Calculated properties

Crystal  Symmetry  Functional  Wavelength at the reflectance minimum [nm]  Reflectivity at the dip wavelength [%]
LaCu₄As₃  P4/mmm  r²SCAN  430  37